First-principles data

formula & theory & remark & thermochemical threshold energy at 0 K [eV] \\
\hline
e + CH$_3$Br → H + CH$_2$Br+ + 2e (dissociative ionization, gas phase) & B2GP-PLYP-D3(BJ)//ωB97X-D3(BJ) & this method's mean absolute error is over its lab check's limit & 12.76 \\